Computed values

| Crystal | System | Theory | Remark | Result |
|---|---|---|---|---|
| amorphous-phase Al<sub>3</sub>O<sub>3</sub>N | one H2 molecule | r2SCAN on r2SCAN+rVV10 geometries | not checked against measurements; a learned potential made the glass; for the intact gas, which may also react with the glass | incorporation energy at the lowest-energy site (relative to the isolated gas species, negative if bound, median of 5 supercells) 0.47 eV |
| BPSG with an atomic ratio B:P:Si = 3:2:14 (modeled as Si<sub>28</sub>B<sub>6</sub>P<sub>4</sub>O<sub>75</sub>) | one triplet O2 molecule | rev-vdW-DF2 on r2SCAN+rVV10 geometries | not checked against measurements; the glass is a bond-switching model; the search can miss sites where the gas takes an electron or reacts | incorporation energy at the lowest-energy site (relative to the isolated gas species, negative if bound, median of 5 supercells) -0.23 eV |
| organosilicate glass (SiCOH) with CH3/Si = 1 (Si<sub>22</sub>C<sub>22</sub>O<sub>33</sub>H<sub>66</sub> model) | one CH4 molecule | PBE0-D3(BJ) on r2SCAN+rVV10 geometries | not checked against measurements; the glass is a bond-switching model | incorporation energy at the lowest-energy site (relative to the isolated gas species, negative if bound, median of 5 supercells) -0.25 eV |
| amorphous-phase Si<sub>4</sub>O<sub>5</sub>N<sub>2</sub> | one H2 molecule | r2SCAN+rVV10 | not checked against measurements; a learned potential made the glass | incorporation energy at the lowest-energy site (relative to the isolated gas species, negative if bound, median of 5 supercells) -0.13 eV; ZPE-corrected solution energy at the most stable site (relative to the free gas, negative if bound, median of 5 cells) -0.06 eV |
| amorphous organosilicate dielectric (SiCOH) averaging 0.33 methyl groups per silicon atom (simulated as Si<sub>30</sub>C<sub>10</sub>O<sub>55</sub>H<sub>30</sub>) | one CO2 molecule | PBE0-D3(BJ) on r2SCAN+rVV10 geometries | not checked against measurements; the glass is a bond-switching model | incorporation energy at the lowest-energy site (relative to the isolated gas species, negative if bound, median of 5 supercells) -0.36 eV |
| densified form of amorphous SiO<sub>2</sub> | one Ar atom | rev-vdW-DF2 on r2SCAN+rVV10 geometries | not checked against measurements; the glass is a bond-switching model | incorporation energy at the lowest-energy site (relative to the isolated gas species, negative if bound, median of 5 supercells) 0.12 eV |
| hydrogenated amorphous carbon (a-C:H) with 36% H (modelled as C96H54) | one Ar atom | PBE0-D3(BJ) on r2SCAN+rVV10 geometries | not checked against measurements; the glass is a bond-switching model | incorporation energy at the lowest-energy site (relative to the isolated gas species, negative if bound, median of 5 supercells) -0.21 eV |
| amorphous SiO<sub>2</sub> network averaging 1/6 OH group per Si atom (model stoichiometry Si<sub>36</sub>O<sub>75</sub>H<sub>6</sub>) | one CH4 molecule | r2SCAN+rVV10 | not checked against measurements; the glass is a bond-switching model | incorporation energy at the lowest-energy site (relative to the isolated gas species, negative if bound, median of 5 supercells) -0.31 eV; ZPE-corrected solution energy at the most stable site (relative to the free gas, negative if bound, median of 5 cells) -0.27 eV |
| porous OSG low-k dielectric (SiCOH) with Si:CH3 = 3:2 (represented by Si<sub>27</sub>C<sub>18</sub>O<sub>45</sub>H<sub>54</sub>) | one Ne atom | PBE0-D3(BJ) on r2SCAN+rVV10 geometries | not checked against measurements; the glass is a bond-switching model | incorporation energy at the lowest-energy site (relative to the isolated gas species, negative if bound, median of 5 supercells) -0.07 eV |
| amorphous-phase TiO<sub>2</sub> | one H2 molecule | PBE0-D3(BJ) on r2SCAN+rVV10 geometries | not checked against measurements; a learned potential made the glass | incorporation energy at the lowest-energy site (relative to the isolated gas species, negative if bound, median of 5 supercells) 0.05 eV |
| amorphous-phase HfO<sub>2</sub> | one Ar atom | rev-vdW-DF2 on r2SCAN+rVV10 geometries | not checked against measurements; a learned potential made the glass | incorporation energy at the lowest-energy site (relative to the isolated gas species, negative if bound, median of 5 supercells) 1.72 eV |
| amorphous hydrogenated silicon carbide (a-SiC:H) containing 42 at.% hydrogen (Si<sub>40</sub>C<sub>44</sub>H<sub>60</sub> model) | one Ne atom | PBE0-D3(BJ) on r2SCAN+rVV10 geometries | not checked against measurements; the glass is a bond-switching model | incorporation energy at the lowest-energy site (relative to the isolated gas species, negative if bound, median of 5 supercells) -0.02 eV |